When MgMnO3 [Cmcm] is calculated with PBEsol (remark: not the ground state), the magnetic moment per atom is 0.60 μ_B/atom. We ran HSE06 on K2AcBiS4 [P2/m] (fixed K2AcBiSe4 cell) and found that its average nearest-neighbor distance is 3.069 Å and its avg. NN distance at the S site (6 neighbors) is 3.215 Å. When Co2Ni [P-3m1] (fixed Co2Pt cell) is calculated with PBEsol, the average nearest-neighbor distance is 2.537 Å and the avg. NN distance at the Ni site (12 neighbors) is 2.604 Å. When δ-VN (fixed TiN cell) is calculated with PBEsol+SOC, the electronic density of states near the Fermi level (within about 0.2 eV) is 0.950 states/eV per atom, the average v_F is 3.977 10⁵ m/s and the largest local magnetic moment (spin contribution) is 0.000 μB. When Sr2RhCdN [P4/mmm] is calculated with MN15-L, the electronic density of states near the Fermi level (within about 0.2 eV) is 0.411 states/eV per atom. When WMoRuNi [Pmm2] (+1.6% uniaxial strain along [010]) is calculated with rSCAN, the electronic density of states near the Fermi level (within about 0.2 eV) is 0.944 states/eV per atom and the average v_F is 3.595 10⁵ m/s. When TiMnPd6 [P4/mmm] is calculated with PBEsol, the ρ_calc is 10.70 g cm⁻³, the average nearest-neighbor distance is 2.719 Å, the lattice parameter a is 3.858 Å, the c is 7.730 Å and the avg. NN distance at the Ti site (12 neighbors) is 2.720 Å. We ran r2SCAN on Sn2GeSe3 [C2/m] (Immm-type ordering) and found that its lattice parameter a is 7.211 Å, its length of lattice vector b is 12.51 Å, its c is 4.151 Å, its ρ_calc is 5.932 g cm⁻³ and its average nearest-neighbor distance is 2.899 Å. When TiNbRu3Al3 [Pmm2] is calculated with OFR2, the electronic density of states near the Fermi level (within about 0.2 eV) is 0.717 states/eV per atom. When UFe2Ge2 [I4/mmm] is calculated with optPBE-vdW, the electronic density of states near the Fermi level (within about 0.2 eV) is 1.040 states/eV per atom, the spin polarisation of the electronic states near the Fermi level is 38.41 % and the largest local magnetic moment (spin contribution) is 1.583 μB. We ran MACE-MPA-0 (machine-learned potential) on PbTe3 [P4/nmm] (remark: without LO-TO splitting) and found that its ω_max(Γ) is 105 cm⁻¹. When Al4B3As7 [Imm2] is calculated with r2SCAN (remark: doubtful), the electron effective mass is 0.30 m_e. We ran TM on CoNiAgAl3 [I4/mmm] (I4/mmm order with 80% unlike pairs) and found that its electronic density of states near the Fermi level (within about 0.4 eV) is 0.499 states/eV per atom. When zincblende SiC is calculated with MACE-MPA-0 (machine-learned potential), the formation energy from the elements is -0.28 eV/atom. Experimentally, it has a formation enthalpy of -65 kJ/mol, or -0.337 eV/atom (β, 298.15 K). We ran PET-OMat-S (machine-learned potential) on ordered Hf0.5Zr0.5W2MoC3 [Pm] and found that its shear modulus (VRH average) is 126.2 GPa, its Hill-averaged Young's modulus is 330.3 GPa, its Poisson's ratio (Hill) is 0.308, its longitudinal wave velocity of the polycrystalline aggregate is 6.005 km s⁻¹, its aggregate shear-wave velocity V_S is 3.161 km s⁻¹ and its θ_D from elastic constants is 460.7 K. We ran rVV10 on C2H6Hg [P2_1/c] (0.5 GPa) (remark: doubtful) and found that its hole effective mass m_h* harmonically averaged over directions is 1.885 m_e. When Mn6CoPtNi4 [Amm2] is calculated with HSE06 (remark: doubtful: it includes the strain energy of another functional's geometry), the formation energy from the elements is -0.42 eV/atom. When Ta2NbGe3C6 [P3m1] is calculated with HSE06, the V/N is 13.1 Å3/atom. When Cu3AgCd2Si2S4Te4 [C2] is calculated with r2SCAN, the hole effective mass m_h* harmonically averaged over directions is 0.525 m_e. We ran r2SCAN-L on PtCu6Tl [P-6m2] (remark: doubtful) and found that its electronic density of states near the Fermi level (within about 0.2 eV) is 0.322 states/eV per atom. We ran GLLB-SC on OCl2 [I41/amd] (at 2 GPa) and found that its electron effective mass is 1.11 m_e. We ran r2SCAN on ordered FeAl1.5Ga0.5 [C2] and found that its bulk modulus is 162 GPa. When Ag2Li2MoO4 [C2/m] is calculated with HSE06 (remark: doubtful: it includes the strain energy of another functional's geometry), the formation energy from the elements is -1.30 eV/atom. We ran HSE06+D3(BJ) on AsP3 [R3m] (-0.75% biaxial strain in the (0001) plane) and found that its electronic density of states near the Fermi level (within about 0.2 eV) is 0.109 states/eV per atom.